Calculated properties

## Ag$_{8}$Mg (space group I4/mmm, #139)
r²SCAN results
field gradient Vzz (Mg): -0.11 ×10²¹ V/m²
field gradient's asymmetry (Mg): 0.00
quadrupole coupling size (Mg): 0.547 MHz
highest NQR line (Mg): 0.164 MHz

## KO$_{2}$Tb (space group R-3m, #166)
r2SCAN shifted to the HSE06 gap results
refractive index at 589 nm (across c): 1.87
refractive index at 589 nm (along c): 1.79

## Sc3TaNb2C6 (space group C2/m)
HSE06 results
theoretical band gap: 0.00 eV

## C$_{4}$H$_{16}$N$_{10}$O$_{6}$Se (space group P-1, #2)
r2SCAN+SOC results
r2SCAN gap with the coupling: 3.35 eV

## Cr3N2 (space group I4/mmm)
r²SCAN results
reflectance (450 nm): 45 %
reflectance (550 nm): 49 %
reflectance (633 nm): 47 %
reflectance (650 nm): 47 %

## C$_{4}$Cd$_{3}$O$_{12}$Pb (space group R32, #155)
r2SCAN shifted to the HSE06 gap+SOC results
onset of direct absorption at 1 per μm: 4.95 eV
theoretical onset above band gap: 0.03 eV
onset of direct absorption at 10 per μm: 5.26 eV
direct absorption at 589 nm: 0.00 per μm
efficiency of an ideal solar cell 0.5 μm thick by direct absorption: 0.0 %

## GeS$_{2}$Sr (space group Pm, #6)
r²SCAN results
field gradient Vzz (Sr): -2.99 ×10²¹ V/m²
field gradient's asymmetry (Sr): 0.89
quadrupole coupling size (Sr): 22.0 MHz
highest NQR line (Sr): 3.43 MHz
field gradient Vzz (Ge): -15.9 ×10²¹ V/m²
field gradient's asymmetry (Ge): 0.09

## CaRu$_{2}$Si$_{2}$ (space group Fddd, #70), 99Ru Mössbauer spectroscopy
r²SCAN results
isomer shift against Ru metal (Ru): -0.21 mm/s
quadrupole coupling (Ru): 0.86 mm/s
field gradient Vzz (Ru): 11.1 ×10²¹ V/m²
field gradient's asymmetry (Ru): 0.06

## O$_{12}$Pr$_{5}$Ta$_{2}$ (space group C2/m, #12)
r2SCAN shifted to the HSE06 gap results
refractive index at long wavelengths: 2.17
electronic permittivity: 4.71
refractive index at 589 nm: 1.89
birefringence at long wavelengths: 0.324
birefringence at 589 nm: 0.458
onset of direct absorption at 1 per μm: 1.69 eV

## BaIn$_{2}$Te$_{4}$ (space group P4/nbm, #125)
HSE06 results
theoretical band gap: 1.49 eV

## AuBi2Se (space group R-3m)
r2SCAN+rVV10 results
field gradient Vzz (Bi): 8.73 ×10²¹ V/m²
field gradient's asymmetry (Bi): 0.00
quadrupole coupling size (Bi): 89.1 MHz
highest NQR line (Bi): 14.9 MHz
field gradient Vzz (Se): 7.73 ×10²¹ V/m²
field gradient's asymmetry (Se): 0.00

## BaLaRh (space group R-3m)
r2SCAN+rVV10 results
electrons per atom (filled shells, Ba 5p): 5.9
band centre from the Fermi level (filled shells, Ba 5p): -14.00 eV
electrons per atom (filled shells, La 5d): 2.1
band centre from the Fermi level (filled shells, La 5d): -1.91 eV
electrons per atom (filled shells, La 4f): 0.2
band centre from the Fermi level (filled shells, La 4f): -2.21 eV

## La2InSn8 (space group P4/mmm)
r²SCAN results
reflectance (450 nm): 69 %
reflectance (550 nm): 71 %
reflectance (633 nm): 71 %
reflectance (650 nm): 72 %

## Au$_{3}$Cu$_{2}$Zn$_{2}$ (space group C2/m, #12)
r²SCAN results
mean Bader charge (Cu): 0.14 e
mean Bader charge (Au): -0.43 e
mean Bader charge (Zn): 0.51 e

## Ni3Mn2Nb(PO4)6 (space group P1)
r2SCAN+U shifted to the HSE06 gap results
refractive index at 589 nm (at 40° from a): 1.05
refractive index at 589 nm (at 48° from c): 1.21
refractive index at 589 nm (at 54° from b): 1.67

## AgAl$_{2}$La$_{6}$ (space group Immm, #71)
r²SCAN results
electrons per atom (filled shells, Al 3p): 2.1
band centre from the Fermi level (filled shells, Al 3p): -1.33 eV

## ClI$_{2}$K$_{7}$O$_{2}$ (space group I4/mmm, #139)
r2SCAN+rVV10 results
energy above hull: 22 meV/atom
cohesive energy: 2.92 eV/atom
density: 2.70 g/cm³
formation energy with spin-orbit coupling: -1.555 eV/atom

## Ce$_{2}$GdRu$_{2}$ (space group C2/c, #15)
r²SCAN results
resistivity times mean free path along worst axis: 49.9 ×10⁻¹⁶ Ω m²

## Ni$_{4}$PdPt$_{4}$ (space group I4/mmm, #139)
r²SCAN results
sizes of spin moments (with spin-orbit coupling, Ni): 0.98 μB
sizes of spin moments (with spin-orbit coupling, Pd): 0.14 μB
sizes of spin moments (with spin-orbit coupling, Pt): 0.21 μB
net spin moment (with spin-orbit coupling): 4.57 μB per formula unit

## Ac$_{2}$Rb$_{3}$Se$_{6}$Tb (space group C2/m, #12)
r2SCAN+rVV10 results
volume: 34.0 Å³/atom

## Mg$_{2}$Ru$_{2}$Sn (space group P4/mbm, #127)
r²SCAN results
states at the Fermi level: 0.56 per eV per atom

## MoSb$_{2}$Zr$_{6}$ (space group P-62m, #189)
r²SCAN results
states at the Fermi level per eV per atom of its element (Zr 4d): 0.70
states at the Fermi level per eV per atom of its element (Mo 4d): 0.53
states at the Fermi level per eV per atom of its element (Sb 5s): 0.007
states at the Fermi level per eV per atom of its element (Sb 5p): 0.078

## La$_{6}$P$_{2}$SbSe$_{3}$ (space group C2/m, #12)
r2SCAN+rVV10 results
states at Fermi level with spin-orbit coupling: 0.39 per eV per atom

## AuHf$_{5}$Sb$_{3}$ (space group P6$_{3}$/mcm, #193)
r²SCAN results
states at Fermi level with spin-orbit coupling: 0.37 per eV per atom

## Al$_{3}$O$_{7}$SrYb (space group Cmm2, #35)
r²SCAN results
energy above hull: 39 meV/atom
cohesive energy: 6.20 eV/atom
density: 4.90 g/cm³
formation energy with spin-orbit coupling: -3.338 eV/atom

## AuRh$_{2}$Sn (space group Fm-3m, #225)
r²SCAN results
states at the Fermi level per eV per atom of its element (Rh 4d): 0.48
states at the Fermi level per eV per atom of its element (Au 5d): 0.10
states at the Fermi level per eV per atom of its element (Sn 5s): 0.015
states at the Fermi level per eV per atom of its element (Sn 5p): 0.092

## Ag$_{2}$Cl$_{8}$SrZr (space group P-1, #2)
r2SCAN+rVV10 results
electron density of states mass: 3.8 m_e
effective density of conduction states at 300 K: 1.9e+20 per cm³
distance to the next conduction band: 0.06 eV
hole mass: 5.5 m_e
hole density of states mass: 8.4 m_e
effective density of valence states at 300 K: 6.1e+20 per cm³

## AuCsH$_{6}$Si (space group P1, #1)
r²SCAN results
formation energy: -0.12 eV/atom

## SrIr2PdGa4 (space group R-3m)
r²SCAN results
interband ε2 (3 eV): 8.9
interband ε2 (5 eV): 5.2

## CrLa$_{2}$N$_{3}$ (space group Immm, #71)
r²SCAN results
states at the Fermi level: 0.22 per eV per atom

## B$_{6}$Ni$_{21}$Ti$_{2}$ (space group Fm-3m, #225)
r²SCAN results
states at the Fermi level: 0.68 per eV per atom

## Sr2OsO6 (space group P21/c)
r²SCAN results
electron mass (at 12° from a): 1.2 m_e
electron mass (along b): 2.0 m_e
electron mass (at 12° from the normal to the ab plane): 3.1 m_e